Computed values

Mg2ZrSc5Ru4 (I4/mmm) | rMS-RPBEl (remark: doubtful: it includes the strain energy of another functional's geometry) | E_f: -0.5 eV per atom
ordered In0.5Ga0.5S (Cm), two-dimensional structure, 1L | r²SCAN+D3(BJ) (remark: doubtful) | E_vac − E_VBM: 5.8 eV
ordered Mg0.8Zn0.2Y (P4/mmm) | r²SCAN+SOC (remark: doubtful: it includes the strain energy of another functional's geometry) | E_f: -0.2 eV per atom
elemental phosphorus (P) (Amm2), neutral interstitial Cu atom (Cu_i), 24-atom simulation cell, with respect to the elemental phases | rVV10 | formation energy E_f: 0.2 eV
ZrNi2Si2 (I4/mmm), As substitutional on Ni (AsNi), on 1 of 10 sublattice sites | DFT-PBEsol | DOS within ~0.4 eV of E_F: 0.454 states/eV per atom
LaYO4 (Cm), (010) surface, 7.9 Å film | DFT (r2SCAN) | E_vac − E_VBM: 4.1 eV
Zr2Ir3PtSi4 (P-4m2) | vdW-DF2 | DOS within ~0.4 eV of E_F: 0.408 states/eV per atom
CsK2I2Br (Cmmm) | DFT-PBEsol | E_f: -1.7 eV per atom
NbRh, (001) film, about 11 Å thick, with Ta for the outermost Nb | hybrid DFT (HSE06) | E_vac − E_F: 4.5 eV
CsSrCO3F (Amm2) | LC-ωPBE | theoretical largest gap near E_F: 11.56 eV | theoretical energy gap between occupied and unoccupied states: 11.56 eV
SrAgBi (F-43m), (110) surface, 7.5 Å film | hybrid DFT (HSE06) | theoretical direct band gap: 0.779 eV
Hf4Pt4AlInSb2 (I-4) | PET-OMat-S (machine-learned potential) | cell volume per atom: 21 Å³/atom